| Compound | Symmetry | Case | Functional | Surface energy σ [J m⁻²] |
|---|---|---|---|---|
| NiPd₂Zn | P4/mmm, no. 123 | (111) facet | r2SCAN | 1.55 |
| VSI | Pnma, no. 62 | (100) facet | r2SCAN+rVV10 | 0.13 |